DFT results

an O vacancy with added H and F near the interface of amorphous SiO2 on amorphous InGaZnO4 (model 2), 1.7 Å into the amorphous SiO2 from interface 1; r²SCAN (remark: one site in one model; the defect moves or rebonds away from this site; the same calculation in HSE06 missed its lab check); (+2/0) charge transition level above the VBM of amorphous InGaZnO4: 0.80 eV